Calculated properties

crystal	system	method	remark	⁶⁷Zn quadrupolar coupling constant C_Q [MHz]	η (EFG)
amorphous InGaZnO4 (cooled at 3 K/ps)	Zn atom (with a share of the trapped electrons; neighbours O at 1.97, 2.03 and 2.18 Å; nearest metal Ga at 2.44 Å; 1.89 Å from the defect) at an O vacancy holding one H (charge -1; as H on metal; the missing O was bonded to 1 In, 1 Ga and 2 Zn; nearest metals Ga at 1.7 Å, Zn at 1.9 Å, In at 2.4 Å, Zn at 2.5 Å and Ga at 3.5 Å)	LAK on r2SCAN geometries	such values missed their lab check; a learned potential made the glass; it may ionize in a larger cell; metals trap two of the electrons, and in HSE06 such forms are almost never as stable as charge +1; the sign means little, as η is near 1	-18.1	0.92